First-principles data

SrPd4SbAs2 in P4/mmm, tetragonal by DFT (r2SCAN) -> Fermi-level DOS including spin-orbit effects 0.42 per eV per atom
Cr2CoNi9 in P4/mmm by DFT (r2SCAN) -> PDOS(EF) of chromium 3d orbitals per eV per atom of Cr 1.53, PDOS(EF) of cobalt 3d orbitals per eV per atom of Co 1.79, PDOS(EF) of nickel 3d orbitals per eV per atom of Ni 1.00
Pd2Si in R-3m by DFT (r2SCAN) -> interband part of Im ε(ω) at a photon energy of 0.5 eV 21, interband part of Im ε(ω) at a photon energy of 0.75 eV 24, interband part of Im ε(ω) at a photon energy of 1 eV 29, interband part of Im ε(ω) at a photon energy of 1.25 eV 20, interband part of Im ε(ω) at a photon energy of 1.5 eV 14, interband part of Im ε(ω) at a photon energy of 2 eV 14
C7H3N2NaO6 in P3121, trigonal by r2SCAN+SOC -> spin splitting ΔEVB 0.00 meV, conduction-electron spin splitting 0.00 meV
Fr2NpO2Br4 in P21/c, monoclinic by r2SCAN+U -> mean Bader charge on francium atoms 0.89 e, mean Bader charge on neptunium atoms 2.62 e, mean Bader charge on oxygen atoms -0.89 e, mean Bader charge on bromine atoms -0.65 e
Mg3Ag2Sn in P4/mmm, tetragonal by DFT (r2SCAN) -> minimum Mg–Ag interatomic distance 2.84 Å, minimum Mg–Sn interatomic distance 3.20 Å
ZnMoO4·H2O in C2/c, monoclinic by DFT (r2SCAN) -> b-axis electron effective mass 1.5 mₑ, conduction-band effective mass at 11° from the normal to the (001) plane 1.6 mₑ, electron effective mass me* at 11° from a 1.8 mₑ
Sr5Ag2Zn in I4/mcm, tetragonal by DFT (r2SCAN) -> V/N 36.0 Å3/atom
CuZn2SnSe4 in I-42m, tetragonal by r2SCAN+rVV10 -> stiffness matrix element C11 73.9 GPa, stiffness matrix element C12 52.9 GPa, stiffness matrix element C13 52.5 GPa, stiffness matrix element C33 76.5 GPa, stiffness matrix element C44 10.2 GPa, stiffness matrix element C66 13.7 GPa
V2Pd3Pt4 in C2/m, monoclinic by DFT (r2SCAN) -> V-projected spin moment magnitude from a calculation with spin-orbit coupling 1.33 Bohr magnetons
HfZrC2 in P4/mmm by DFT (r2SCAN) -> Vzz at the Hf nucleus -0.33 ×10²¹ V/m², quadrupole asymmetry parameter for hafnium 0.00, magnitude of the Hf quadrupole coupling constant 26.9 MHz, highest nuclear quadrupole resonance frequency of hafnium 5.77 MHz, Vzz at the Zr nucleus 0.15 ×10²¹ V/m², quadrupole asymmetry parameter for zirconium 0.00
C2H8AgClN2O4 in P21/c by r2SCAN+rVV10 -> ΔEf -0.23 eV atom⁻¹
ThPuBr6 in R-3 by r2SCAN+U -> net magnetization 0.75 Bohr magnetons per atom
C12H24Si3 in Fdd2, orthorhombic by r2SCAN+rVV10 -> energy separation between the two highest valence bands 0.00 eV
Ba2TiNbO6 in Fm-3m by r2SCAN+U -> ΔEf -3.32 eV atom⁻¹
PtIn in P63/mmc, hexagonal by DFT (r2SCAN) -> ΔEf -0.63 eV atom⁻¹